Calculations on Ni5ScP2 [Immm] with r2SCAN yield a DOS at the Fermi level of 0.65 per eV per atom.

Calculations on Ru3V2Ca [P4/mmm] with r2SCAN yield a DOS at the Fermi level of 0.64 per eV per atom.

Calculations on Sr4Pt2Bi5 [P2/m] with r2SCAN+rVV10 yield a DOS at the Fermi level of 0.39 per eV per atom.

Calculations on Zn2TiHf3 [P4/mmm] with r2SCAN yield a DOS at the Fermi level of 0.65 per eV per atom.

With r2SCAN, we obtain for Ga2NiLa8 [C2/m] a DOS at the Fermi level of 0.81 per eV per atom.

With r2SCAN, we obtain for Zr5Si [Cmmm] a DOS at the Fermi level of 1.37 per eV per atom.

With r2SCAN, we obtain for CoNi2S3 [P3m1] a DOS at the Fermi level of 0.47 per eV per atom.

With r2SCAN, we obtain for Ni2W [Immm] a DOS at the Fermi level of 0.58 per eV per atom.

With r2SCAN, we obtain for Sc4MgZr [C2/m] a DOS at the Fermi level of 1.04 per eV per atom.

With r2SCAN, we obtain for NbCr3S8 [R-3m] a DOS at the Fermi level of 0.55 per eV per atom.

With r2SCAN, we obtain for Zr2TiZnN [P4/mmm] a DOS at the Fermi level of 0.41 per eV per atom.

Calculations on Zr3Au2Al [P4/mmm] with r2SCAN yield a DOS at the Fermi level of 0.76 per eV per atom.